First-principles data

Calculations on PbSnCl4 (C2/m, #12) with rev-vdW-DF2 yield an effective mass of electrons of 0.78 mₑ.
Calculations on HfSi3O8 (P2, #3) (biaxial ε_∥ = +0.75%, (001) plane) with GGA-PBE yield an effective mass of electrons of 0.50 mₑ.
With GGA-PBEsol, we obtain for a 2D slab of InSe (indium(II) selenide) an effective mass of electrons of 0.17 mₑ.
Calculations on ZnLa4HgSe8 (I-4, #82) ((001) biaxial strain, ε_∥ = +2%, ε_⊥ = 0) with GGA-PBE yield an effective mass of electrons of 0.41 mₑ.
Experimentally, SiO2 (amorphous) has an electron mass of 0.5 m_e (film, tunnelling effective mass, thermally grown thin oxide, Fowler-Nordheim tunnelling). Calculations on SiO2 (P6222) (-4.5% uniaxial strain along [1-100], other dimensions held) with GGA-PBE yield an effective mass of electrons of 0.65 mₑ.
Calculations on InSc2AlN4 (P-4m2, #115) (biaxial ε_∥ = +0.75%, (001) plane) with GGA-PBEsol yield an effective mass of electrons of 0.30 mₑ.
With GGA-PBE, we obtain for LiNbO2 (P63/mmc) (+3% biaxial strain in the (0001) plane, other dimensions held) (remark: doubtful) an effective mass of electrons of 0.71 mₑ.
Calculations on InGaO3 (R-3, #148) (pressurized to 8 GPa) with DFT-LDA yield an effective mass of electrons of 0.20 mₑ.
Calculations on Cd3ZnSe4 (P3m1, #156) with GGA-PBEsol yield an effective mass of electrons of 0.06 mₑ.
With PBE+D3(BJ), we obtain for SnSSe (P3m1, #156) (biaxial ε_∥ = +0.8%, (0001) plane) an effective mass of electrons of 0.31 mₑ.
Calculations on a 2D slab of Mo2SeS3 (uniaxial strain ε_xx = +2.4%, x ∥ shortest lattice vector) with GLLB-SC yield an effective mass of electrons of 0.44 mₑ.
Calculations on NiPS3 (nickel hexathiohypodiphosphate) (C2/m, #12) (biaxial ε_∥ = -1%, (001) plane) with DFT-LDA (remark: doubtful: the gap is so narrow that the bands may be inverted) yield an effective mass of electrons of 1.16 mₑ.